Computed values

1. CeThN2Te in No. 156: r²SCAN energy of formation -1.85 eV per atom